Calculated properties

Calculations on cubic La4CrGa12 (Im-3m, #229) with r²SCAN yield a N(EF) of 0.40 per eV per atom.
With r²SCAN, we obtain for orthorhombic Ca2RhIrN2 (Pmmm, #47) a N(EF) of 0.39 per eV per atom.
Calculations on monoclinic Ca2PdP (P21/m, #11) with r²SCAN yield a N(EF) of 0.59 per eV per atom.
Calculations on hexagonal YNi3AlB (P6/mmm, #191) with r²SCAN yield a N(EF) of 0.63 per eV per atom.
With r²SCAN, we obtain for tetragonal Mg2Rh4AlSi (P4/mmm, #123) a N(EF) of 0.18 per eV per atom.
With r²SCAN, we obtain for rhombohedral Ta2AuC (R-3m, #166) a N(EF) of 0.48 per eV per atom.
With r²SCAN, we obtain for monoclinic V4Cr2Si3C3 (C2/c, #15) a N(EF) of 0.54 per eV per atom.
With r²SCAN, we obtain for Ba2AgZn (Amm2) a N(EF) of 0.82 per eV per atom.
With r²SCAN, we obtain for cubic ZrPdZnAl (F-43m, #216) a N(EF) of 0.32 per eV per atom.
Calculations on AgAu6 (P4/mmm) with r²SCAN yield a N(EF) of 0.21 per eV per atom.
With r²SCAN, we obtain for tetragonal TaMnRuAl (P4mm, #99) a N(EF) of 0.43 per eV per atom.
Calculations on La3IrSn2 (Pnma) with r²SCAN yield a N(EF) of 0.20 per eV per atom.
Calculations on orthorhombic Ti3Nb2Sn (Cmmm, #65) with r²SCAN yield a N(EF) of 1.06 per eV per atom.
With r²SCAN, we obtain for Ba2AuGa4Al3 (P-4m2) a N(EF) of 0.34 per eV per atom.
With r²SCAN, we obtain for monoclinic Ca3AuZn3 (C2/m, #12) a N(EF) of 0.65 per eV per atom.
With r²SCAN, we obtain for bcc Sn a N(EF) of 0.55 per eV per atom.
Calculations on tetragonal Mg4GaSn2 (I4/mmm, #139) with r²SCAN yield a N(EF) of 0.25 per eV per atom.
With r²SCAN, we obtain for tetragonal Ba2Pd3PtAs4 (P-4m2, #115) a N(EF) of 0.56 per eV per atom.
With r²SCAN, we obtain for tetragonal FeRh5Zn4 (P4/mmm, #123) a N(EF) of 0.36 per eV per atom.
Calculations on orthorhombic La4NiRu2 (Fdd2, #43) with r²SCAN yield a N(EF) of 0.67 per eV per atom.
With r²SCAN, we obtain for orthorhombic Y3Ag (Pnma, #62) a N(EF) of 0.64 per eV per atom.
Calculations on tetragonal CaLaRh2 (P4/mmm, #123) with r²SCAN yield a N(EF) of 0.33 per eV per atom.
Calculations on CaYPt (C2/m) with r²SCAN yield a N(EF) of 0.90 per eV per atom.
With r²SCAN, we obtain for Sr2ZrPd3Sb4 (P-4m2) a N(EF) of 0.41 per eV per atom.